Ta/Al(111) (single adatom, 3% biaxial tensile strain) by r²SCAN+rVV10 => energy change on exchange with a surface atom -3.065 eV